First-principles data

r2SCAN predicts that SnGe2CSi8 (Cm) (remark: doubtful: the cell and its end members may not have kept one structure) has a mixing enthalpy with respect to P1 SnGe3Si8 and P1 SnC3Si8 of 91.81 meV/atom.